Calculated properties

According to r2SCAN, Pt substituting for Cu (next to 2 Cu) in La3NiCu3 in P-1 (1 in 12) has a mean density of states in a window of roughly ±0.4 eV centred on E$_{F}$ of 0.713 states/eV per atom.

At the HSE06 level, the OsHfAs (10$\bar{1}$0) surface in No. 189 (t$_{film}$ = 11.3 Å) (remark: doubtful: the cells may differ in a second way, such as a distortion that only some of them made, so their differences needn't come from the stated change) shows a mean density of states in a window of roughly ±0.2 eV centred on E$_{F}$ of 0.384 states/eV per atom.

At the r2SCAN level, the (11-20) surface of YLuO3 in R3c (11.4 Å film) shows an electron affinity of 2.0 eV.

According to HSE06, the anti-Ruddlesden-Popper Na$_{4}$OI$_{2}$ (100) surface (t$_{film}$ = 6.9 Å) has a calculated electronic band gap of 3.2 eV.